Computed values

La4YSn3 [No. 140], (1 0 1) facet, slab thickness = 11.1 Å | r2SCAN | mean distance to the nearest neighbour 3.207 Å | distance between the film's outermost nuclei 9.737 Å | shortest distance between two atoms 3.042 Å
ordered CaGa1.5Al0.5, thin film exposing the (010) face, roughly 9 angstroms thick, using the ordered phase's crystallographic axes, outermost aluminum atoms replaced by germanium | PBEsol | mean distance to the nearest neighbour 2.765 Å | height between the outermost atoms 6.978 Å | distance from a replaced site to the nearest atom of the rest of the film 2.603 Å
ordered HfS1.5Te0.5 [No. 6], atomically thin sheet, layer number N = 1 | HSE06+D3 | mean distance to the nearest neighbour 2.585 Å | height between the outermost atoms 3.286 Å | lattice constant a 3.702 Å | lattice constant b 6.394 Å
Pd2P [No. 225], (1 1 0) facet, slab thickness = 10.0 Å | r2SCAN | mean distance to the nearest neighbour 2.412 Å | distance between the film's outermost nuclei 7.912 Å | shortest distance between two atoms 2.372 Å
HfTiGe [No. 139], (0 0 1) facet, slab thickness = 22.1 Å | r2SCAN | mean distance to the nearest neighbour 2.711 Å | distance between the film's outermost nuclei 19.57 Å | shortest distance between two atoms 2.673 Å
SbSeCl [No. 11], atomically thin sheet, N = 3 layers | rVV10 | mean distance to the nearest neighbour 2.813 Å | height between the outermost atoms 15.56 Å | mean spacing of the layers 6.070 Å
Co4PdNi [No. 38], (0 1 0) facet, slab thickness = 7.6 Å | PBEsol | mean distance to the nearest neighbour 2.375 Å | distance between the film's outermost nuclei 6.603 Å | shortest distance between two atoms 2.302 Å
Cs2CeCl6 [P-3m1], (0001) surface, 18.0 Å film | HSE06 | mean distance to the nearest neighbour 2.859 Å | distance between the film's outermost nuclei 15.31 Å | shortest distance between two atoms 2.594 Å
Hf3ZrC2N2 [R3m], (11-20) surface, 4.8 Å film | r2SCAN | mean distance to the nearest neighbour 2.182 Å | distance between the film's outermost nuclei 3.312 Å | shortest distance between two atoms 2.115 Å
Hf2IrCo2, thin film exposing the (100) face, roughly 10 angstroms thick, using the ordered phase's crystallographic axes, outermost cobalt atoms replaced by ruthenium | PBEsol | mean distance to the nearest neighbour 2.486 Å | height between the outermost atoms 8.677 Å | distance from a replaced site to the nearest atom of the rest of the film 2.453 Å
V2GaC [No. 166], (11-20) facet, slab thickness = 7.3 Å | r2SCAN | mean distance to the nearest neighbour 2.131 Å | distance between the film's outermost nuclei 6.043 Å | shortest distance between two atoms 1.912 Å
Mg2Ru2Sn, thin film exposing the (100) face, roughly 10 angstroms thick, using the ordered phase's crystallographic axes, outermost magnesium atoms replaced by zinc | PBEsol | mean distance to the nearest neighbour 2.533 Å | height between the outermost atoms 7.879 Å | distance from a replaced site to the nearest atom of the rest of the film 2.594 Å
CsBeBr3 [No. 36], (0 1 0) facet, slab thickness = 7.1 Å | r2SCAN | mean distance to the nearest neighbour 2.473 Å | distance between the film's outermost nuclei 3.971 Å | shortest distance between two atoms 2.145 Å
RuAl2 [No. 70], (0 1 0) facet, slab thickness = 6.0 Å | r2SCAN | mean distance to the nearest neighbour 2.555 Å | distance between the film's outermost nuclei 5.103 Å | shortest distance between two atoms 2.548 Å
dehydroxylated pyrophyllite (Al2Si4O11) [No. 2], atomically thin sheet, N = 2 layers | HSE06+D3 | mean distance to the nearest neighbour 1.626 Å | height between the outermost atoms 16.15 Å | mean spacing of the layers 9.368 Å
Sn2PtSe6 [No. 12], atomically thin sheet, layer number N = 1 | r2SCAN+rVV10 | mean distance to the nearest neighbour 2.592 Å | height between the outermost atoms 3.210 Å | lattice constant a 3.776 Å | lattice constant b 19.50 Å
Sc2Ni6B [No. 225], (1 1 1) facet, slab thickness = 17.3 Å | r2SCAN | mean distance to the nearest neighbour 2.103 Å | distance between the film's outermost nuclei 15.43 Å | shortest distance between two atoms 1.931 Å
ordered Sb2Se1.5Te1.5 [No. 8], atomically thin sheet, layer number N = 1 | r2SCAN+D3(BJ) | mean distance to the nearest neighbour 2.905 Å | height between the outermost atoms 7.149 Å | lattice constant a 4.140 Å | lattice constant b 7.169 Å
Ta2W5 [R-3m], (0001) surface, 6.4 Å film | r2SCAN | mean distance to the nearest neighbour 2.651 Å | distance between the film's outermost nuclei 5.102 Å | shortest distance between two atoms 2.551 Å
AgCu8 [No. 148], (10-11) facet, slab thickness = 11.3 Å | r2SCAN | mean distance to the nearest neighbour 2.481 Å | distance between the film's outermost nuclei 10.56 Å | shortest distance between two atoms 2.391 Å
InSbSe3 [No. 36], atomically thin sheet, N = 2 layers | HSE06+D3 | mean distance to the nearest neighbour 2.708 Å | height between the outermost atoms 16.88 Å | mean spacing of the layers 9.995 Å
CaFeCoC2 [No. 119], (1 0 0) facet, slab thickness = 6.8 Å | r2SCAN | mean distance to the nearest neighbour 2.015 Å | distance between the film's outermost nuclei 5.354 Å | shortest distance between two atoms 1.802 Å
Ca4Zn2Al [No. 166], (0001) facet, slab thickness = 8.4 Å | r2SCAN | mean distance to the nearest neighbour 3.162 Å | distance between the film's outermost nuclei 6.453 Å | shortest distance between two atoms 3.134 Å
Pd6CuAs [No. 139], (1 0 0) facet, slab thickness = 6.1 Å | r2SCAN | mean distance to the nearest neighbour 2.574 Å | distance between the film's outermost nuclei 4.509 Å | shortest distance between two atoms 2.449 Å